## hexagonal Y2VB6 (space group P6/mmm)
DFT-r2SCAN results
DOS at the Fermi level: 0.19 per eV per atom

## NiGeP3 (space group Cc)
DFT-r2SCAN results
DOS at the Fermi level: 0.31 per eV per atom

## tetragonal Ti2MoPt (space group P4/mmm)
DFT-r2SCAN results
DOS at the Fermi level: 0.52 per eV per atom

## orthorhombic ZrPd2Si2 (space group Cmc21)
DFT-r2SCAN results
DOS at the Fermi level: 0.36 per eV per atom